First-principles data

Al3B3P4As2 in P3m1, #156 by PET-OMAD-S (machine-learned potential) → bulk modulus 99 GPa
wolframite-type gallium tantalate in P2/c, #13 by hybrid DFT (HSE06) (remark: without LO-TO splitting) → top optical phonon 851 cm-1